First-principles data

[HSE06] sinoite (disilicon dinitride oxide), Ni-on-Si substitution (Ni_{Si}), charge -1, spin 3/2, about C1 symmetry, nucleus: Ni with 1 O at 1.78 Å and 3 N at 1.87 to 1.88 Å, part of the defect and with the most spin (remark: transition-metal guests' couplings missed their lab check; the orbital term is left out, and may be large): axial ⁶¹Ni hyperfine coupling b (A∥ = a + 2b) = -9.66 MHz